With DFT (r2SCAN), we obtain for the Lu-Rh-In compound LuRh2In (space group Fm-3m, cubic) a net spin moment of 0.00 μB/atom. With DFT (r2SCAN), we obtain for PbSb4Te4 (space group P-3m1) an average volume per atom of 33.5 Å³/atom.